r2SCAN+rVV10 gives a random mixed crystal of W(S0.8635Te0.1365)2 in R3m an alloy formation energy relative to the end members of 17.5 meV per atom, a solid-solution interaction parameter W of 0.223 eV per shared site, a density of 7.75 g/cm3 and a relative excess volume V^E/V_Vegard of 2.7 %. r²SCAN predicts that a random mixed crystal of Ta3.75Nb1.25Si3 in I4/mcm has an alloy formation energy relative to the end members of -1.2 meV per atom, a solid-solution interaction parameter W of -0.010 eV per shared site, a density of 11.5 g/cm3 and a relative excess volume V^E/V_Vegard of 0.0 %. r²SCAN gives a random mixed crystal of AuAlIn in Fm-3m an alloy formation energy relative to the end members of 54.6 meV per atom, a solid-solution interaction parameter W of 0.328 eV per shared site, a density of 9.05 g/cm3 and a relative excess volume V^E/V_Vegard of -0.1 %. r2SCAN+rVV10 gives a random mixed crystal of Mo0.85Ru0.15S2 in R3m an alloy formation energy relative to the end members of 17.0 meV per atom, a solid-solution interaction parameter W of 0.400 eV per shared site, a density of 4.94 g/cm3 and a relative excess volume V^E/V_Vegard of 0.4 %.